DFT results

According to MACE-MPA-0 (machine-learned potential), Fe9AlZn2 (P-3m1) has a V/N of 12.1 Å³/atom.
At the r2SCAN level, IrBiTe (P213, no. 198) shows a lowest Γ-point phonon frequency excluding acoustic modes (imaginary reported as negative) of 78.29 cm⁻¹, a direction-averaged lattice contribution to the thermal conductivity at 300 K of 11.92 W/(m·K) and an orientation-averaged phonon thermal conductivity at 300 K for isotopically pure material of 12.06 W/(m·K).
According to r2SCAN, ordered Mg1.5Zn0.5Au (P4/mmm, no. 123) has a ρλ figure of merit for c-axis transport of 11.37 10⁻¹⁶ Ω m².
At the LDA level, RhZn (Pm-3m, no. 221) (same cell size and shape as RhAl) shows a N(E) within ~0.2 eV of EF of 0.770 states/eV per atom, an avg. Fermi velocity vF of 4.767 10⁵ m/s, a free-carrier plasma energy averaged over all directions of 7.254 eV and a ρ0λ averaged over transport directions of 7.167 10⁻¹⁶ Ω m².